DFT results

We ran PET-MAD-S 1.6 (machine-learned potential) on hexagonal C2 Ga1 In1 Nb4 (space group P$\bar{6}$m2) and found that its G$_H$ is 85.57 GPa, its modulus of elasticity (Hill average) is 215.4 GPa, its elastic modulus C$_{11}$ is 245.9 GPa, its elastic modulus C$_{12}$ is 86.03 GPa, its elastic modulus C$_{13}$ is 103.7 GPa and its elastic modulus C$_{33}$ is 262.9 GPa.

We ran Stillinger-Weber (force field) on Cd4Zn4Se7Te (space group Pmm2) and found that its G$_H$ is 29.50 GPa, its modulus of elasticity (Hill average) is 76.03 GPa, its Poisson's ratio (Voigt–Reuss–Hill average) is 0.289, its polycrystalline longitudinal sound velocity is 4.215 km/s, its v$_t$ (polycrystal) is 2.298 km/s and its elastic Debye temperature θ$_D$ is 258.1 K.

When orthorhombic Ge1 P1 Zr3 (space group Cmcm) is calculated with PET-OMAD-S (machine-learned potential), the G$_H$ is 49.57 GPa, the modulus of elasticity (Hill average) is 130.3 GPa, the Poisson's ratio (Voigt–Reuss–Hill average) is 0.315, the polycrystalline longitudinal sound velocity is 5.348 km/s, the v$_t$ (polycrystal) is 2.781 km/s and the elastic Debye temperature θ$_D$ is 344.0 K.

We ran PET-OMat-S (machine-learned potential) on tetragonal Al5 Cu4 Ir1 (space group P4/mmm) (remark: doubtful: it relaxed to a cell whose proportions differ from the given one's by over 8%) and found that its G$_H$ is 26.48 GPa, its modulus of elasticity (Hill average) is 74.54 GPa, its elastic modulus C$_{11}$ is 135.5 GPa, its elastic modulus C$_{12}$ is 131.8 GPa, its elastic modulus C$_{13}$ is 131.8 GPa and its elastic modulus C$_{33}$ is 159.4 GPa.

We ran PET-OMat-S (machine-learned potential) on tetragonal Ga2 Nb1 Ti2 (space group P4/mbm) and found that its G$_H$ is 63.39 GPa, its modulus of elasticity (Hill average) is 163.6 GPa, its elastic modulus C$_{11}$ is 214.2 GPa, its elastic modulus C$_{12}$ is 87.59 GPa, its elastic modulus C$_{13}$ is 105.6 GPa and its elastic modulus C$_{33}$ is 152.9 GPa.

We ran MACE-MPA-0 (machine-learned potential) on trigonal Pd1 Pt2 Si3 Ti3 (space group P3m1) and found that its G$_H$ is 29.58 GPa, its modulus of elasticity (Hill average) is 82.15 GPa, its elastic modulus C$_{11}$ is 169.9 GPa, its elastic modulus C$_{12}$ is 104.2 GPa, its elastic modulus C$_{13}$ is 99.96 GPa and its elastic modulus C$_{33}$ is 158.6 GPa.

We ran EAM (force field) on Pt3Cu2 (space group R-3m) and found that its G$_H$ is 54.27 GPa, its modulus of elasticity (Hill average) is 148.2 GPa, its elastic modulus C$_{11}$ is 283.6 GPa, its elastic modulus C$_{12}$ is 155.4 GPa, its elastic modulus C$_{13}$ is 128.6 GPa and its elastic modulus C$_{33}$ is 260.0 GPa.

We ran PBEsol on rhombohedral In3 O6 Sc1 (space group R$\bar{3}$) and found that its G$_H$ is 60.14 GPa, its modulus of elasticity (Hill average) is 160.4 GPa, its elastic modulus C$_{11}$ is 253.6 GPa, its elastic modulus C$_{12}$ is 118.5 GPa and its elastic modulus C$_{13}$ is 125.9 GPa.